{"compound": "monoclinic (P21/c) Hf0.5Zr0.5O2 with Gd on 6.25% and Sc on 6.25% of cation sites and compensating vacancies on 3.12% of O sites", "system": "fully relaxed, single Hf14Zr14Gd2Sc2O62 SQS", "method": "r²SCAN", "remark": "not checked against measurements; 4f levels left out", "theoretical band gap (counting any defect levels) [eV]": 4.1}
{"compound": "wurtzite GaN with Sc on 50% of the cation sites", "system": "(0001) film at +3% biaxial strain, one quasi-random Ga24Sc24N48 cell, lowest unconstrained path found for polarization reversal in 48 formula units", "method": "HSE06 on r2SCAN+rVV10 geometries", "theoretical band gap (at the transition state) [eV]": 2.7}
{"compound": "α-PbO2-type TiO2 supercell of 8 formula units with 2 Ti replaced by Y and another 1 by Mo", "system": "most stable configuration found, fully relaxed cell, P1 symmetry", "method": "HSE06 on r2SCAN+rVV10 geometries", "remark": "not checked against measurements; the α-PbO2-type cell is partly reconstructed; the α-PbO2-type cell's phonons weren't tested", "theoretical band gap [eV]": 3.7}
{"compound": "rock salt Al0.75Sc0.25N with Si on 6.25% of the cation sites and compensating vacancies on 2.08% of the cation sites", "system": "stress-free, one quasi-random Al32Sc12Si3N48 cell", "method": "HSE06 on r2SCAN+rVV10 geometries", "remark": "this method missed its lab check", "theoretical band gap (counting any defect levels) [eV]": 2.9}
{"compound": "HfO2:Al (Pca2₁, 6.25% cation-site substitution, 1.56% of O sites vacant for charge balance)", "system": "biaxially strained (0%) (001) film, single Hf30Al2O63 SQS, coherent polarization reversal, O-crossing path through Pbcm (cation planes traversed)", "method": "HSE06 on r2SCAN+rVV10 geometries", "theoretical band gap (at the transition state) [eV]": 5.2}
{"compound": "6L-WS2 in the AbA–BcB–CaC–AbA–BcB–CaC stacking configuration", "system": "stacking listed bottom to top, anions in uppercase", "method": "LDA", "remark": "not checked against measurements", "theoretical band gap [eV]": 0.8}
{"compound": "orthorhombic Pca2_1 HfO2 with La and Y on 6.25% and 6.25% of the cation sites and compensating V_O on 3.12% of the O sites", "system": "fully relaxed, single Hf28La2Y2O62 SQS", "method": "HSE06 on r2SCAN+rVV10 geometries", "remark": "not checked against measurements", "theoretical band gap (counting any defect levels) [eV]": 5.4}
{"compound": "wurtzite GaN with 50% Gd on the cation sublattice", "system": "fully relaxed, single Ga24Gd24N48 SQS", "method": "PBEsol", "remark": "the same calculation in HSE06 missed its lab check; 4f levels left out", "theoretical band gap (counting any defect levels) [eV]": 1.6}